compound & symmetry & case & functional & result \\
\hline
tetragonal KMgBi & No. 129 & - & AM05 & lowest optical phonon at the zone centre (negative if imaginary) 52.89 cm⁻¹ \\
rhombohedral Al$_2$NP & No. 160 & - & PET-MAD-S 1.6 (machine-learned potential) & lowest optical phonon at the zone centre (negative if imaginary) 168.0 cm⁻¹ \\
tetragonal Cs$_4$SnWCl$_{12}$ & No. 123 & - & PET-MAD-S 1.6 (machine-learned potential) & lowest optical phonon at the zone centre (negative if imaginary) 40.91 cm⁻¹ \\
orthorhombic ordered Sn$_{0.5}$Si$_{0.5}$O$_2$ & No. 46 & - & rigid-ion Morse (force field) & lowest optical phonon at the zone centre (negative if imaginary) -89.64 cm⁻¹ \\
CaF2-type CoSi$_2$ & - & +1% strain along [111], no Poisson relaxation & DFT (r2SCAN) & lowest optical phonon at the zone centre (negative if imaginary) 329.9 cm⁻¹ \\
tetragonal BeCdSi$_2$P$_4$ & No. 82 & pressure: 4 GPa & DFT (PBE) & lowest optical phonon at the zone centre (negative if imaginary) 99.27 cm⁻¹; mean electronic relative permittivity 10.46; long-wavelength refractive index (mean over directions) 3.234 \\
trigonal Cu$_2$MgHfO$_4$ & No. 164 & - & MACE-MPA-0 (machine-learned potential) & lowest optical phonon at the zone centre (negative if imaginary) -31.61 cm⁻¹ \\
C14 TaCr$_2$ & - & - & SevenNet-l3i5 (machine-learned potential) & lowest optical phonon at the zone centre (negative if imaginary) 75.00 cm⁻¹ \\
rhombohedral GeBi$_2$Se$_2$Te$_2$ & No. 160 & - & PET-MAD-S 1.6 (machine-learned potential) & lowest optical phonon at the zone centre (negative if imaginary) 31.75 cm⁻¹ \\
orthorhombic Co$_3$RuSi$_8$ & No. 47 & - & GFN1-xTB (tight binding) & lowest optical phonon at the zone centre (negative if imaginary) 77.06 cm⁻¹ \\
cubic CuAg$_3$Cl$_4$ & No. 215 & - & DFT (PBE) & lowest optical phonon at the zone centre (negative if imaginary) 27.11 cm⁻¹ \\
HfTe$_2$ & - & ultrathin sheet & PET-OMat-S+D3(BJ) (machine-learned potential) & lowest optical phonon at the zone centre (negative if imaginary) 73.77 cm⁻¹ \\